Within optB86b-vdW on r2SCAN geometries, the Nb interstitial (Nb_i) in nickel silicide NiSi2 (space group Fm-3m) (remark: not checked against measurements) is found to have a Nb defect formation energy (reference: elemental bulk Nb) of -0.02 eV.
a single Sr impurity in hydrogenated a-SiC with 42% H (q = +2, midgap Fermi level, mean over the most stable site in each supercell) was studied in r2SCAN (remark: not checked against measurements; the glass is a bond-switching model), where its formation energy in the Sr-rich limit (bulk Sr reference) equals 0.79 eV and its insertion energy relative to an isolated Sr atom equals -1.04 eV.